First-principles data

triclinic InCd3AgS5 (021) surface (P1) | band alignment in G0W0 (on r2SCAN's bands) (remark: a learned potential puts a cut that couldn't be used 0.07 J/m² lower) | G₀W₀ ionisation potential (IP) 6.94 eV | E_vac − E_CBM (G0W0, most stable face) 4.98 eV
brownmillerite In2Sr2O5 (110) surface | band alignment in G0W0 (on r2SCAN's bands) | G₀W₀ ionisation potential (IP) 5.04 eV | electron affinity from one-shot GW 2.17 eV
triclinic W4Ta3La7O30 (001) surface (P-1) | band alignment in G0W0 (on r2SCAN's bands) | G₀W₀ ionisation potential (IP) 8.19 eV | electron affinity from one-shot GW 2.77 eV | G0W0 driving force for photocatalytic hydrogen evolution at pH 7 1.26 eV | O₂/H₂O redox energy at pH 7 relative to the G0W0 quasiparticle VBM 2.93 eV | limiting driving force for water splitting at pH 7 on the most stable surface (G0W0) 1.26 eV
YMoB4 (Pbam), (211) surface | band alignment in G0W0 (on r2SCAN's bands) | G₀W₀ ionisation potential (IP) 4.59 eV | electron affinity from one-shot GW 4.20 eV
NdZnSbO (P4/nmm), (102) surface | band alignment in G0W0 (on r2SCAN's bands) (remark: 4f levels left out) | G₀W₀ ionisation potential (IP) 4.33 eV | electron affinity from one-shot GW 3.42 eV
tetragonal AlAsO4 (100) surface (I-4) | band alignment in G0W0 (on r2SCAN's bands) | G₀W₀ ionisation potential (IP) 12.67 eV | electron affinity from one-shot GW 4.18 eV
tetragonal GaZn2LiS4 (110) surface (I-42m) | band alignment in G0W0 (on r2SCAN's bands) (remark: from the mean of two faces 0.6 eV apart; about 0.7 eV less on a face of like energy) | G₀W₀ ionisation potential (IP) 7.59 eV | E_vac − E_CBM (G0W0, most stable face) 3.32 eV
tetragonal CdBeSi2P4 (100) surface (I-4) | band alignment in G0W0 (on r2SCAN's bands) | G₀W₀ ionisation potential (IP) 6.27 eV | E_vac − E_CBM (G0W0, most stable face) 4.03 eV
rhombohedral Bi2GeS4 (0001) surface (R-3m) | band alignment in G0W0 (on r2SCAN's bands) | G₀W₀ ionisation potential (IP) 6.47 eV | electron affinity from one-shot GW 5.35 eV | VBO for holes coming from CdTe (G₀W₀, most stable face) 0.18 eV | lower of the electron and hole barriers from CdTe (G0W0) -0.87 eV | ΔEc relative to CdTe (G0W0, most stable surface) -0.87 eV
CdI2-type HfSe2 (0001) surface | band alignment in G0W0 (on r2SCAN's bands) | G₀W₀ ionisation potential (IP) 6.43 eV | electron affinity from one-shot GW 5.11 eV | G0W0 driving force for photocatalytic hydrogen evolution at pH 7 -1.08 eV | O₂/H₂O redox energy at pH 7 relative to the G0W0 quasiparticle VBM 1.18 eV | limiting driving force for water splitting at pH 7 on the most stable surface (G0W0) -1.08 eV
triclinic W3TeO12 (100) surface (P1) | band alignment in G0W0 (on r2SCAN's bands) (remark: from the mean of two faces 0.4 eV apart) | G₀W₀ ionisation potential (IP) 10.30 eV | electron affinity from one-shot GW 6.72 eV | G0W0 driving force for photocatalytic hydrogen evolution at pH 7 -2.69 eV | O₂/H₂O redox energy at pH 7 relative to the G0W0 quasiparticle VBM 5.04 eV | limiting driving force for water splitting at pH 7 on the most stable surface (G0W0) -2.69 eV
Be2SnSiAs4 (I-4), (110) surface | band alignment in G0W0 (on r2SCAN's bands) | G₀W₀ ionisation potential (IP) 5.89 eV | E_vac − E_CBM (G0W0, most stable face) 4.36 eV
monoclinic Bi2AsS2 (001) surface (C2/m) | band alignment in G0W0 (on r2SCAN's bands) | G₀W₀ ionisation potential (IP) 5.59 eV | electron affinity from one-shot GW 4.83 eV
tetragonal Sn4PbTe5 (110) surface (I4/mmm) | band alignment in G0W0 (on r2SCAN's bands) | G₀W₀ ionisation potential (IP) 4.44 eV | E_vac − E_CBM (G0W0, most stable face) 4.01 eV
chalcopyrite SnBeAs2 (110) surface (I-42d) | band alignment in G0W0 (on r2SCAN's bands) | G₀W₀ ionisation potential (IP) 5.75 eV | electron affinity from one-shot GW 4.33 eV | VBO for holes coming from InP (G₀W₀, most stable face) -0.24 eV | lower of the electron and hole barriers from InP (G0W0) -0.24 eV | ΔEc relative to InP (G0W0, most stable surface) 0.21 eV
orthorhombic BeGeN2 (010) surface (Pna21) | band alignment in G0W0 (on r2SCAN's bands) | G₀W₀ ionisation potential (IP) 7.60 eV | E_vac − E_CBM (G0W0, most stable face) 2.10 eV
tetragonal In2Ba3O6 (001) surface (I4/mmm) | band alignment in G0W0 (on r2SCAN's bands) | G₀W₀ ionisation potential (IP) 5.49 eV | E_vac − E_CBM (G0W0, most stable face) 3.01 eV
monoclinic ZnCd2Te3 (010) surface (Cc) | band alignment in G0W0 (on r2SCAN's bands) | G₀W₀ ionisation potential (IP) 6.32 eV | electron affinity from one-shot GW 4.41 eV | G0W0 driving force for photocatalytic hydrogen evolution at pH 7 -0.39 eV | O₂/H₂O redox energy at pH 7 relative to the G0W0 quasiparticle VBM 1.06 eV | limiting driving force for water splitting at pH 7 on the most stable surface (G0W0) -0.39 eV
Ga2SiTe (I-42d), (110) surface | band alignment in G0W0 (on r2SCAN's bands) | G₀W₀ ionisation potential (IP) 5.52 eV | electron affinity from one-shot GW 3.96 eV | G0W0 driving force for photocatalytic hydrogen evolution at pH 7 0.07 eV | O₂/H₂O redox energy at pH 7 relative to the G0W0 quasiparticle VBM 0.27 eV | limiting driving force for water splitting at pH 7 on the most stable surface (G0W0) 0.07 eV
orthorhombic Sb3AsS6 (100) surface (Pmc21) | band alignment in G0W0 (on r2SCAN's bands) | G₀W₀ ionisation potential (IP) 6.14 eV | electron affinity from one-shot GW 4.65 eV
tetragonal NbO5As (001) surface (P4/n) | band alignment in G0W0 (on r2SCAN's bands) | G₀W₀ ionisation potential (IP) 10.74 eV | E_vac − E_CBM (G0W0, most stable face) 5.39 eV
AlSiCN (P3m1), (11-20) surface | band alignment in G0W0 (on r2SCAN's bands) | G₀W₀ ionisation potential (IP) 6.80 eV | E_vac − E_CBM (G0W0, most stable face) 1.88 eV
orthorhombic perovskite PbSrO3 (100) surface | band alignment in G0W0 (on r2SCAN's bands) (remark: about 1.3 eV less on a face of like energy) | G₀W₀ ionisation potential (IP) 7.43 eV | E_vac − E_CBM (G0W0, most stable face) 5.80 eV
tetragonal Zn2SeS (100) surface (P-4m2) | band alignment in G0W0 (on r2SCAN's bands) | G₀W₀ ionisation potential (IP) 6.99 eV
orthorhombic AlY3O6 (110) surface (Cmc21) | band alignment in G0W0 (on r2SCAN's bands) | G₀W₀ ionisation potential (IP) 6.81 eV | E_vac − E_CBM (G0W0, most stable face) 0.04 eV
pyrite-type MgTe2 (100) surface | band alignment in G0W0 (on r2SCAN's bands) | G₀W₀ ionisation potential (IP) 6.12 eV | electron affinity from one-shot GW 3.98 eV | G0W0 driving force for photocatalytic hydrogen evolution at pH 7 0.05 eV | O₂/H₂O redox energy at pH 7 relative to the G0W0 quasiparticle VBM 0.86 eV | limiting driving force for water splitting at pH 7 on the most stable surface (G0W0) 0.05 eV
Ba3SrMg2Si4O14 (Cm), (001) surface | band alignment in G0W0 (on r2SCAN's bands) | G₀W₀ ionisation potential (IP) 5.19 eV | electron affinity from one-shot GW -2.42 eV | VBO for holes coming from CdTe (G₀W₀, most stable face) -1.10 eV | lower of the electron and hole barriers from CdTe (G0W0) -1.10 eV | ΔEc relative to CdTe (G0W0, most stable surface) 6.91 eV
antifluorite Be2C (111) surface | band alignment in G0W0 (on r2SCAN's bands) | G₀W₀ ionisation potential (IP) 4.29 eV | E_vac − E_CBM (G0W0, most stable face) 2.08 eV
cubic BeZn3Te4 (110) surface (P-43m) | band alignment in G0W0 (on r2SCAN's bands) | G₀W₀ ionisation potential (IP) 6.30 eV | E_vac − E_CBM (G0W0, most stable face) 3.14 eV
scheelite ZrGeO4 (101) surface | G0W0@r2SCAN, with the vacuum from r2SCAN (remark: about 1.4 eV more on a face of like energy) | G₀W₀ ionisation potential (IP) 8.00 eV | electron affinity from one-shot GW 1.66 eV
tetragonal Ga2ZnGeAs4 (110) surface (I-42m) | band alignment in G0W0 (on r2SCAN's bands) | G₀W₀ ionisation potential (IP) 5.71 eV | electron affinity from one-shot GW 4.39 eV
orthorhombic HfGeTe4 (010) surface (Cmc21) | band alignment in G0W0 (on r2SCAN's bands) | G₀W₀ ionisation potential (IP) 5.13 eV | E_vac − E_CBM (G0W0, most stable face) 4.45 eV